We ran r²SCAN + harmonic transition-state theory on interstitial P diffusion in Ni<sub>3</sub>Si (Pm-3m) (on the way P takes a site of Ni and pushes that atom out, under 1 bar of P2, as if the solution stayed dilute and no compound formed) (remark: not checked against measurements; the small cell strains the interstitial, raising its energy; the small cell strains the saddle, raising its energy; one saddle of the network is mostly a move of host atoms, with an assumed prefactor; one hop wasn't confirmed by a DFT saddle, so a barrier may be higher) and found that its log10 permeability in atoms/(m·s) at 100 °C is -17.3, its log10 permeability in atoms/(m·s) at 400 °C is -1.8 and its log10 permeability in atoms/(m·s) at 800 °C is 5.5. When N migration by the interstitial mechanism in Ag (Fm-3m) (under 1 bar of N2, as if the solution stayed dilute and no compound formed) is calculated with r²SCAN+rVV10 + harmonic transition-state theory on rescaled r²SCAN geometries and vibrations (remark: the same calculation in r2SCAN missed its lab check on diffusivities), the log10 permeability in atoms/(m·s) at 100 °C is -31.8, the log10 permeability in atoms/(m·s) at 400 °C is -9.4 and the log10 permeability in atoms/(m·s) at 800 °C is 1.0. We ran RPBE + harmonic transition-state theory on rescaled r²SCAN geometries and vibrations on P migration by the interstitial mechanism in MoSi2 (I4/mmm) (on the way P takes a site of Si and pushes that atom out, in the fastest direction, along [001], under 1 bar each of PH3 and H2, as if the solution stayed dilute and no compound formed) (remark: not checked against measurements) and found that its log10 permeability in atoms/(m·s) at 100 °C is -66.7, its log10 permeability in atoms/(m·s) at 400 °C is -26.4 and its log10 permeability in atoms/(m·s) at 800 °C is -7.5. When Br migration by the interstitial mechanism in Ti5Si3 (P63/mcm) (in the fastest direction, along [001], under 1 bar each of HBr and H2, as if the solution stayed dilute and no compound formed) is calculated with r²SCAN + harmonic transition-state theory (remark: not checked against measurements; one saddle of the network is mostly a move of host atoms, with an assumed prefactor), the log10 permeability in atoms/(m·s) at 100 °C is -26.6, the log10 permeability in atoms/(m·s) at 400 °C is -7.7 and the log10 permeability in atoms/(m·s) at 800 °C is 1.2. We ran r²SCAN + harmonic transition-state theory on interstitial B diffusion in Ni<sub>2</sub>Si (Pnma) (in the fastest direction, along [010], under 1 bar each of B2H6 and H2, as if the solution stayed dilute and no compound formed) (remark: not checked against measurements; reaching this path from the most stable site may cost more) and found that its log10 permeability in atoms/(m·s) at 100 °C is -7.8, its log10 permeability in atoms/(m·s) at 400 °C is 7.8 and its log10 permeability in atoms/(m·s) at 800 °C is 15.2. We ran PBEsol + harmonic transition-state theory on rescaled r²SCAN geometries and vibrations on interstitial Cl diffusion in WC (P-6m2) (at rest Cl takes a site of C and pushes that atom out, in the fastest direction, nearly isotropic, under 1 bar of Cl2, as if the solution stayed dilute and no compound formed) (remark: not checked against measurements; the small cell strains the interstitial, raising its energy; the small cell strains the saddle, raising its energy; a lower path may have been missed) and found that its log10 permeability in atoms/(m·s) at 100 °C is -157.1, its log10 permeability in atoms/(m·s) at 400 °C is -79.2 and its log10 permeability in atoms/(m·s) at 800 °C is -43.0. We ran RPBE + harmonic transition-state theory on rescaled r²SCAN geometries and vibrations on I migration by the interstitial mechanism in Al (Fm-3m) (at rest I takes a site of Al and pushes that atom out, under 1 bar each of HI and H2, as if the solution stayed dilute and no compound formed) (remark: not checked against measurements; the small cell strains the interstitial, raising its energy; the small cell strains the saddle, raising its energy; one saddle of the network is mostly a move of host atoms, with an assumed prefactor; a lower path may have been missed; reaching this path from the most stable site may cost more) and found that its log10 permeability in atoms/(m·s) at 100 °C is -74.3, its log10 permeability in atoms/(m·s) at 400 °C is -33.7 and its log10 permeability in atoms/(m·s) at 800 °C is -14.8. When interstitial F diffusion in Co (P6<sub>3</sub>/mmc) (ferromagnetic, under 1 bar of F2, as if the solution stayed dilute and no compound formed) is calculated with r²SCAN + harmonic transition-state theory on rescaled RPBE geometries and vibrations (remark: not checked against measurements; this functional tends to overestimate metals' moments), the log10 permeability in atoms/(m·s) at 100 °C is -0.7, the log10 permeability in atoms/(m·s) at 400 °C is 7.7 and the log10 permeability in atoms/(m·s) at 800 °C is 11.7. When N migration by the interstitial mechanism in RuO2 (P42/mnm) (at rest N takes a site of O and pushes that atom out, under 1 bar of N2, as if the solution stayed dilute and no compound formed) is calculated with RPBE + harmonic transition-state theory on rescaled r²SCAN geometries and vibrations (remark: not checked against measurements; run without spin, though r2SCAN would give the crystal moments), the log10 permeability in atoms/(m·s) at 100 °C is -55.0, the log10 permeability in atoms/(m·s) at 400 °C is -22.3 and the log10 permeability in atoms/(m·s) at 800 °C is -7.0. We ran r²SCAN + harmonic transition-state theory on interstitial P diffusion in ZrN (Fm-3m) (at rest P takes a site of N and pushes that atom out, under 1 bar of P2, as if the solution stayed dilute and no compound formed) (remark: not checked against measurements; the small cell strains the saddle, raising its energy) and found that its log10 permeability in atoms/(m·s) at 100 °C is -86.2, its log10 permeability in atoms/(m·s) at 400 °C is -39.8 and its log10 permeability in atoms/(m·s) at 800 °C is -18.2. When He migration by the interstitial mechanism in IrO2 (P42/mnm) (in the fastest direction, along [001], under 1 bar of He, as if the solution stayed dilute and no compound formed) is calculated with PBEsol + harmonic transition-state theory on rescaled r²SCAN geometries and vibrations (remark: not checked against measurements; rough, as the barrier is comparable to kT), the log10 permeability in atoms/(m·s) at 100 °C is -13.0, the log10 permeability in atoms/(m·s) at 400 °C is -0.2 and the log10 permeability in atoms/(m·s) at 800 °C is 5.8. When interstitial S diffusion in TiAlN<sub>2</sub> (I4<sub>1</sub>/amd) (at rest S takes a site of N and pushes that atom out, in the fastest direction, within the (001) plane, under 1 bar of S2, as if the solution stayed dilute and no compound formed) is calculated with r²SCAN+rVV10 + harmonic transition-state theory on rescaled r²SCAN geometries and vibrations (remark: not checked against measurements; the small cell strains the interstitial, raising its energy; the small cell strains the saddle, raising its energy; one saddle of the network is mostly a move of host atoms, with an assumed prefactor; a lower path may have been missed), the log10 permeability in atoms/(m·s) at 100 °C is -106.4, the log10 permeability in atoms/(m·s) at 400 °C is -51.5 and the log10 permeability in atoms/(m·s) at 800 °C is -25.8. We ran RPBE + harmonic transition-state theory on rescaled r²SCAN geometries and vibrations on interstitial Cl diffusion in Ti<sub>2</sub>AlN (P6<sub>3</sub>/mmc) (in the fastest direction, within the (001) plane, under 1 bar of Cl2, as if the solution stayed dilute and no compound formed) (remark: not checked against measurements; one saddle of the network is mostly a move of host atoms, with an assumed prefactor) and found that its log10 permeability in atoms/(m·s) at 100 °C is -32.7, its log10 permeability in atoms/(m·s) at 400 °C is -10.4 and its log10 permeability in atoms/(m·s) at 800 °C is 0.0. We ran RPBE + harmonic transition-state theory on rescaled r²SCAN geometries and vibrations on interstitial C diffusion in Re (P6<sub>3</sub>/mmc) (in the fastest direction, within the (001) plane, under 1 bar each of CH4 and H2, as if the solution stayed dilute and no compound formed) (remark: the same calculation in r2SCAN missed its lab check on diffusivities) and found that its log10 permeability in atoms/(m·s) at 100 °C is -21.0 and its log10 permeability in atoms/(m·s) at 400 °C is 0.9. We ran r²SCAN + harmonic transition-state theory on F migration by the interstitial mechanism in Os (P63/mmc) (in the fastest direction, along [001], under 1 bar each of HF and H2, as if the solution stayed dilute and no compound formed) (remark: not checked against measurements; reaching this path from the most stable site may cost more) and found that its log10 permeability in atoms/(m·s) at 100 °C is -101.4, its log10 permeability in atoms/(m·s) at 400 °C is -48.3 and its log10 permeability in atoms/(m·s) at 800 °C is -23.5. When interstitial F diffusion in CoSi<sub>2</sub> (Fm-3m) (under 1 bar each of HF and H2, as if the solution stayed dilute and no compound formed) is calculated with RPBE + harmonic transition-state theory on rescaled r²SCAN geometries and vibrations (remark: not checked against measurements; reaching this path from the most stable site may cost more), the log10 permeability in atoms/(m·s) at 100 °C is -32.7, the log10 permeability in atoms/(m·s) at 400 °C is -10.0 and the log10 permeability in atoms/(m·s) at 800 °C is 0.6.